* Li5NCl2 (space group #71): DFT-HSE06 theoretical band-gap energy 3.50 eV
* ReMo2SSe5 (space group #8), under 4 GPa pressure: OFR2 theoretical band-gap energy 0.00 eV
* MnMgSe2 (space group #115): HSE12 theoretical band-gap energy 2.90 eV
* GaNiW (space group #65): DFT-PBEsol theoretical band-gap energy 0.00 eV
* AgCu2Cl4 (space group P-42m), at 2 GPa: AM05 theoretical band-gap energy 0.00 eV
* InLaCa2S4 (space group #10), (001) in-plane biaxial strain of +2.4%: DFT-HSE06 theoretical band-gap energy 0.58 eV
* GaCr2N (space group #166): DFT-r2SCAN theoretical band-gap energy 0.00 eV
* Sb3S2 (space group I4/mmm): LDA (VWN) theoretical band-gap energy 0.00 eV
* TmLiS2 (space group #166): PBEsol+SOC theoretical band-gap energy 0.00 eV
* ordered ScZn2.5Cd0.5 (space group #38): DFT-PBEsol theoretical band-gap energy 0.00 eV
* PdBaC2O6 (space group #166): DFT-HSE06 theoretical band-gap energy 0.00 eV
* β-oxygen (O): PBEsol+SOC (remark: doubtful: the cells may be in different spin or electronic states, so their differences needn't come from the stated change) theoretical band-gap energy 1.60 eV
* TiSiGe (space group #38), (010)-plane biaxial strain: +1.5%, cell clamped out of plane: DFT-HSE06 theoretical band-gap energy 0.00 eV
* WCdSe4 (space group #13), using the MgWSe4 cell parameters: DFT-HSE06 theoretical band-gap energy 0.00 eV
* NiReBa2O6 (space group #225), using the Ba2UNiO6 cell parameters: DFT-HSE06 theoretical band-gap energy 0.00 eV
* IrB2 (space group #59): optPBE-vdW theoretical band-gap energy 0.00 eV